Computed values

MgO2Zn [P3m1, no. 156], P3m1 ordered phase, 50% dissimilar pairs | DFT-PBEsol | relative energy vs. the P3m1 ordering with 33% heteroatomic pairs -2.911 meV/atom
AlGaInP3 [P1, no. 1] | DFT-PBEsol | relative energy vs. the P3m1 ordering with 33% heteroatomic pairs -10.03 meV/atom